{"compound": "Mg₆O₈Zr", "space_group": "#225", "system": "temperature: 600, mass of: Zr, mass: 47.9", "method": "Boltzmann equation in the hybrid HSE06, with Zr's mass set to 47.9", "κC/(κP + κC) at T = 600 K (phonon BTE, HSE06, mass substitution on one element) [%]": 23.14, "relative contribution of four-phonon processes to the scattering of heat-carrying modes at 600 K, from the HSE06 Boltzmann transport equation with the atomic mass of one element modified [%]": 13.8, "Λ50% of κL accumulation (600 K, BTE, HSE06, one element's mass changed) [nm]": 11.5, "HSE06 phonon BTE thermal conductivity in the a direction at 600 K with a modified mass for one atomic species [W/mK]": 4.30, "HSE06 phonon thermal conductivity in the b direction at 600 K from Boltzmann transport theory with one element's mass artificially altered [W/mK]": 4.30, "κ_lat,c (600 K, BTE, HSE06, mass substitution on one element) [W/mK]": 4.30}